Calculated properties

formula & symmetry & theory & bulk modulus [GPa] \\
\hline
hexagonal O7 P2 Si1 & P63/m & DFT (PBEsol) & 85 \\